Calculated properties

DFT-r2SCAN gives an O atom (bonded to 2 In, 1 Ga and 1 Zn at 1.87 to 2.39 Å) in amorphous InGaZnO4 of low density (4.75 g/cm³) (defect-free, quenched sample 7) (remark: such values missed their lab check; a learned potential made the glass) a ¹⁷O quadrupolar coupling constant C_Q of 4.32 MHz and an EFG asymmetry parameter η of 0.50.